Cs2Hg3I8·H2O (Cm) | r²SCAN+rVV10 and r²SCAN | largest clamped film e31f 0.17 C/m² | largest harvesting figure 0.32 GPa
Ag3InAl2Se6 (I-4) | r²SCAN+rVV10 and r²SCAN | largest clamped film e31f 0.39 C/m² | largest harvesting figure 1.9 GPa
Sr4BiO7 (P2_1) | r²SCAN and HSE06 | largest clamped film e31f 0.31 C/m² | largest harvesting figure 0.7 GPa
Ba2ScAlSe5 (Cmc2_1) | r²SCAN+rVV10 and r²SCAN | largest clamped film e31f 0.40 C/m² | largest harvesting figure 1.4 GPa